Simulation summary

N at the (101̄3)[12̄10] symmetric tilt boundary in hexagonal close-packed Ru, interstitial site, solute coverage 1.5 atoms/nm²
functional: r2SCAN meta-GGA
min. N-Ru interatomic distance, d_min: 1.92 Å
Bader charge of the N solute: -1.06 e
increase in normal expansion over the pure, solute-free grain boundary: 0.07 Å